DFT results

formula & space group & system & method & result \\
\hline
cubic La2SbSe & Fd-3m, cubic & -1.2% (001) biaxial strain & hybrid DFT (HSE06) & theoretical E_gap 0.0 eV \\
orthorhombic Cr2Ti2CN3 & Cmm2, orthorhombic & uniaxially strained by +0.5% along [001] & DFT (r2SCAN) & longest Cr bond length in the first coordination shell 2.158 Å; strain averaged over the two transverse directions -0.086 % \\
rhombohedral Zn3CoMg2 & R-3m, rhombohedral & [11-20]–[1-100] shear strain: +3.6% & hybrid DFT (HSE06) & theoretical E_gap 0.0 eV \\
orthorhombic CFN & Imm2, orthorhombic & at 3 gigapascals & mTASK & harmonic average of the effective mass of holes over crystal directions 2.768 m_e \\